According to HSE06 hybrid DFT, a Si atom (bonded to 4 O at 1.58 to 1.64 Å; 5.3 Å into the amorphous SiO2 from the interface) in a stack of a-ZrO2 on a-SiO2 (remark: one small model of the interface) has an intrinsic-atomic-orbital (IAO) charge of Si (ground state) of 1.85 e.
According to ωB97M(2) with measured sublimation enthalpies and rev-vdW-DF2's formation energy of the solid, the reaction ScCp3(g) + 5/2 [AlI3]2(g) + 8 H2(g) → Al3Sc(s) + 2 AlCp(g) + CpH(g) + 15 HI(g) (remark: the same calculation in ωB97M-V missed its lab check) has a reaction enthalpy at 298 K of 19.82 eV.
According to r2SCAN meta-GGA, a N–Ge defect pair (N_O–Ge_Al) in sapphire (Al2O3) (charge 0, atom: N with 1 Ge at 1.79 Å and 3 Al at 1.85 to 1.93 Å, part of the defect) has a Bader charge of N (ground state) of -2.04 e.
According to harmonic transition-state theory on r2SCAN+rVV10//rev-vdW-DF2, MoOF(ads) → MoF(ads) + O(ads) on Mo(110) at a C precoverage of 8.9 nm⁻² (slab area 1.12 × 10⁻¹⁴ cm² per cell) (remark: the same calculation in rev-vdW-DF2 missed its lab check on clean surfaces' barriers; the surface itself rearranges; the layer rearranges into a higher form than its reference, and a lower one may exist; an adsorbed state may be short-lived; the layer has a lower arrangement that the search missed; may include a further rebuilding of the surface) has a log10 of the forward rate constant in s⁻¹ (200 °C) of 9.7, a log10 of the forward rate constant in s⁻¹ (300 °C) of 10.2 and a log10 of the forward rate constant in s⁻¹ (400 °C) of 10.6.
According to harmonic transition-state theory on r2SCAN+rVV10//rev-vdW-DF2, the splitting of surface-bound NO into adsorbed nitrogen and oxygen atoms on Ni(111) (remark: the same calculation in rev-vdW-DF2 missed its lab check on barriers) has a log10 of the forward rate constant in s⁻¹ (200 °C) of 0.2, a log10 of the forward rate constant in s⁻¹ (300 °C) of 2.4, a log10 of the forward rate constant in s⁻¹ (400 °C) of 4.0 and a log10 of the backward rate constant in s⁻¹ (300 °C, per site at unit coverages) of -8.4.
According to ωB97M-V//ωB97X-D3(BJ), the gas-phase dissociative electron attachment e⁻ + RhOF → RhF + O⁻ (remark: not checked against measurements; unsure, as CCSD(T) disagrees) has a thermochemical threshold energy at 0 K of 2.47 eV.
According to r2SCAN+rVV10, single Ag atom on free-standing ML 1H-WS2 with an in-plane S divacancy, both vacancies in the top face at adjacent sites (adsorption minimum, atom coming from beneath the sheet) (remark: this method missed its lab check) has a height above the sheet's mid-plane of -3.49 Å.
According to ωB97X-D3(BJ), the reactant-side complex (gas-phase oxidative addition, Co(CO)3 + CH3CH2I → Co(C2H5)I(CO)3) (in the doublet electronic state) has a C-I distance (bond that the reaction breaks) of 2.14 Å, a C-I Mayer bond order (bond that the reaction breaks) of 0.99, a Co-C distance (bond that the reaction forms) of 3.64 Å, a Co-C Mayer bond order (bond that the reaction forms) of 0.00, a Co-I distance (bond that the reaction forms) of 2.51 Å and a Co-I Mayer bond order (bond that the reaction forms) of 0.57.
At the HSE06 on r2SCAN geometries level, an O atom (bonded to 2 In, 1 Ga and 1 Zn at 1.95 to 2.19 Å) in non-crystalline In–Ga–Zn oxide with [In]:[Ga]:[Zn] = 3:2:1 (quenched structure 2, no defects) (remark: such values missed their lab check; a learned potential made the glass) shows a quadrupole coupling C_Q of ¹⁷O of 1.96 MHz.
According to a collision-limit estimate on ωB97M(2)//PBE0-D3(BJ), the gas-phase reaction Rh(CO)3(NO) → Rh(CO)3 + NO (remark: not checked against measurements) has a log10 of an upper bound on the high-pressure rate constant in s⁻¹ (200 °C) of -1.7, a log10 of an upper bound on the high-pressure rate constant in s⁻¹ (300 °C) of 1.9 and a log10 of an upper bound on the high-pressure rate constant in s⁻¹ (400 °C) of 4.5.
According to HISS, a Mn substitutional on La (Mn_La) in hexagonal La2O3 (P-3m1, trigonal) (total magnetic moment 2 μB for q = +2 and 3 μB for q = +1) (remark: one charge is never the lowest (negative U); the carrier changes its orbital on the way; the host also self-traps holes; such barriers missed their lab check, and real ones can be far lower) has a Marcus capture barrier (hole capture at charge +1) of 0.00 eV.
According to rev-vdW-DF2, subsurface interstitial F under the Si-terminated tetragonal WSi2(112) surface (1.2 F atoms/nm², most stable site up to 2.15 Å deep) has a vibrational frequency of F in the fixed host (lowest of three modes) of 237 cm⁻¹, a vibrational frequency of F in the fixed host (middle of three modes) of 312 cm⁻¹ and a vibrational frequency of F in the fixed host (highest of three modes) of 437 cm⁻¹.
According to ωB97M-V//ωB97X-D3(BJ), the dissociative attachment process e + GeCl2I2 → Cl + GeClI2⁻ in the gas phase (remark: not checked against measurements) has a thermochemical threshold energy at 0 K of -0.25 eV.
At the r2SCAN+rVV10 level, the reaction B (adatom) + Si (top layer) → B (top layer) + Si (adatom) (an adatom's exchange into the top layer) on clean Si0.75Ge0.25(001)-2×1, strained to the lattice of Si (−1.0%) (2.36 nm² cell) (remark: not checked against measurements; one random arrangement of the alloy) shows a reaction energy of -0.29 eV and a reaction energy (to the product, at the best site found) of -0.49 eV.
According to optB88-vdW//r2SCAN+rVV10, the reaction O-[C3H9Si]* + HfCp2Cl2 → O-Hf(C5H5)2Cl* + [C3H9Si]Cl (HfCp2Cl2 = dichlorobis(cyclopentadienyl)hafnium) at a full inhibitor layer of (dimethylamino)trimethylsilane (bound by SiMe3(NMe2) + H* → SiC3H9* + C2H7N; 2.5 per nm²) on amorphous HfO2 film surface with an areal OH density of 6.7/nm² (1.19 nm² of surface per supercell) (remark: not checked against measurements; one patch of a glass that a learned potential made) has a reaction energy (from the separated reactants to the separated products) of 0.05 eV.
At the ωB97M-V//ωB97X-D3(BJ) level, the metathesis reaction BCl3 + Si2H6 → BHCl2 + SiH3SiH2Cl in the gas phase shows a Eckart tunneling factor at the highest transition state (100 °C) of 1, a Eckart tunneling factor at the highest transition state (200 °C) of 1, a Eckart tunneling factor at the highest transition state (300 °C) of 1 and a Eckart tunneling factor at the highest transition state (400 °C) of 1.
At the ωB97M-V without VV10//ωB97X-D3(BJ) level, gaseous InCl(NMe2)2 (name: chlorobis(dimethylamido)indium) (remark: not checked against measurements) shows a mean static electronic polarizability of 18.0 Å³.
At the r2SCAN+rVV10 on rev-vdW-DF2 geometries level, an ordered monolayer of the thiol C10H5F17S (R-SH → RS* + ½ H2, R = 1H,1H,2H,2H-perfluorodecyl) on bare TiN(100) (3.2 molecules per nm², 2 per cell) (remark: not checked against measurements) shows a reaction energy per molecule (from the uncoated surface and the gas, negative if favourable) of -2.22 eV and a work function of the uncoated surface of 2.79 eV.
According to r2SCAN meta-GGA, an O atom (bonded to 1 Ga and 2 Zn; 2.99 Å from the defect) at an O vacancy (charge +2; the missing O was bonded to 1 In and 2 Zn; nearest metals In at 2.3 Å, Zn at 2.6 Å, Zn at 2.9 Å, Zn at 2.9 Å and Zn at 3.1 Å) in non-crystalline In–Ga–Zn oxide with [In]:[Ga]:[Zn] = 1:3:6 (remark: such values missed their lab check; a learned potential made the glass) has a quadrupole coupling C_Q of ¹⁷O of 5.56 MHz and a field-gradient asymmetry η of 0.31.
According to harmonic transition-state theory on RPBE//rev-vdW-DF2, the reaction Ru(CH3C(CH)C(CH2)CH3)(CO)3* → Ru(CO)3* + CH3C(CH)C(CH2)CH3* on Ru/Si-terminated CsCl-type RuSi(110) (remark: the barrier may be too low, as DFT didn't follow the whole path) has a log10 of the forward rate constant in s⁻¹ (200 °C) of 10.5, a log10 of the forward rate constant in s⁻¹ (300 °C) of 10.9, a log10 of the forward rate constant in s⁻¹ (400 °C) of 11.2 and a log10 of the backward rate constant in s⁻¹ (300 °C, per site at unit coverages) of 6.7.
According to HSE06 hybrid DFT, wurtzite GaN doped with 25% Nd on the cation sites (zero external stress, random alloy modelled by one Ga36Nd12N48 SQS, no domain walls) (remark: not checked against measurements) has an elastic constant C11 of 241 GPa, an elastic constant C12 of 116 GPa, an elastic constant C13 of 106 GPa, an elastic constant C33 of 256 GPa and an elastic constant C44 of 63 GPa.
At the PBEsol at r2SCAN's lattice level, a H–vacancy defect pair (H_i–V_O) in monoclinic InGaZnO4 (P2/m, monoclinic) (Ga and Zn ordered in rows, charge +1, Cs symmetry, local vibrational mode: the 3rd highest of 3) shows a harmonic wavenumber (84-site cell, one k-point) of 853 cm-1.
At the BEEF-vdW on rev-vdW-DF2 geometries level, an ordered monolayer of the carboxylic acid C13H26O2 (R-COOH → RCOO* + H*, R = dodecyl, H* on a surface anion) on bare Cu2O(111) (4.84 molecules per nm², 3 per cell) (remark: this kind of calculation missed its lab check; such changes were mostly too negative; a non-stoichiometric surface may be more stable; not every molecule is bonded to the surface; protons moved, so the layer isn't quite the equation's product; includes a rearrangement of the surface) shows a change in work function on coating (the step in the vacuum level, with no band bending) of -1.40 eV.
At the DD-r2SCAN level, a Mg substitutional on Sn (Mg_Sn) in tetragonal rutile SnO2 (most favourable atomic arrangement for each defect charge) (remark: not checked against measurements) shows a transition level above valence band (-1/-2) of 1.87 eV, a pressure coefficient of the transition level's height above the valence band (-1/-2) of -1 meV/GPa and a pressure coefficient of the transition level's depth below the conduction band (-1/-2) of 54 meV/GPa.
At the transition-state theory on r2SCAN+rVV10 level, the reaction [C4H11O3Si]* + Ru(tmm)(CO)3 → [C4H11O3Si]Ru(tmm)(CO)2* + CO (Ru(tmm)(CO)3 = tricarbonyl(trimethylenemethane)ruthenium) at a full inhibitor layer of butyltrihydroxysilane (bound by Si(nBu)(OH)3 → SiC4H11O3* + H*; 2.8 per nm²) on amorphous SiO2 with a methylated surface, used as a model of SiOCH, having 2.8 Si-CH3 and 1.4 OH per square nanometer (at a gas pressure of 10 Pa, in a 1.45 nm² simulation cell) (remark: not checked against measurements; an unconfirmed saddle; one patch of a glass that a learned potential made; the slab may have a lower form; with estimated vibrations) shows a log10 of the net rate per site in s⁻¹, ignoring competing reactions (150 °C) of -16.7, a log10 of the net rate per site in s⁻¹, ignoring competing reactions (250 °C) of -13.6 and a log10 of the net rate per site in s⁻¹, ignoring competing reactions (350 °C) of -11.5.
At the ωB97M-V/SMD//B3LYP-D4 with no outer waters level, aqueous [Co(P2O7)(H2O)4]²⁻ (octahedral, quartet, ligand bound by 2 phosphoryl O; ligand, in any protonation state: pyrophosphate) shows a HOMO energy of -9.148 eV, a LUMO energy (may be a diffuse state) of 0.697 eV, a continuum solvation energy of -1080.0 kJ/mol and a dipole moment (about the center of mass) of 31.02 D.
At the PBE0-D3(BJ) on r2SCAN+rVV10 geometries level, one N2 molecule in amorphous SiOCN with 11% H (modelled as Si40O40N18C10H14) (at one cell's lowest site, centred 2.8 Å from the nearest atom of the undisturbed glass, closest contact N to H 2.56 Å) (remark: not checked against measurements; the glass is a bond-switching model; for the intact gas, which may also react with the glass) shows a solution energy (from the free gas, negative if bound) of -0.30 eV.
According to r2SCAN meta-GGA, P21/c-phase Hf0.5Zr0.5O2 with 6.25% of the cation sites taken by Ta and 3.12% of the anion sites taken by N (0 GPa, Hf15Zr15Ta2O62N2 quasirandom supercell, single configuration) (remark: not checked against measurements) has a shortest edge of the pseudocubic cell of 5.128 Å, a middle edge of the pseudocubic cell of 5.186 Å and a longest edge of the pseudocubic cell of 5.316 Å.
At the ωB97X-D3(BJ) level, gaseous GeH2⁻ (doublet, anion of: germylene) shows a Hirshfeld charge on the Ge atom of -0.63 e, a Hirshfeld charge on each H atom of -0.18 e, a Hirshfeld spin population on the Ge atom of 0.93 and a Hirshfeld spin population on each H atom of 0.03.
According to DFT (PBEsol), Rh (remark: not checked against measurements) has a squared Drude plasma energy of 105 eV².
According to rev-vdW-DF2, Ni3P (I-4) has a highest phonon frequency, without LO-TO splitting of 409 cm-1, a zero-point energy of 0.041 eV/atom and a vibrational entropy at 298 K per mole of formula units of 109.7 J/(mol K).
At the r2SCAN+rVV10 level, the reaction Ru(tmm)(CO)3 → Ru(tmm)(CO)2* + CO (Ru(tmm)(CO)3 = tricarbonyl(trimethylenemethane)ruthenium) at a full inhibitor layer of trimethoxy(propyl)silane (bound by Si(nPr)(OMe)3 + H* → SiC5H13O2* + CH4O; 2.0 per nm²) on amorphous WO3 slab with a surface OH density of 4.1 per nm², modeling the native oxide on tungsten (1.46 nm² of surface per supercell) (remark: an unconfirmed saddle; one patch of a glass that a learned potential made) shows a reacting Ru-O distance at the transition state of 2.73 Å and a reacting Ru-C distance at the transition state of 2.86 Å.